Calculated properties

YTa(AsO4)2(SeO4) in Cc; DFT-r2SCAN; energy of formation -1.92 eV/atom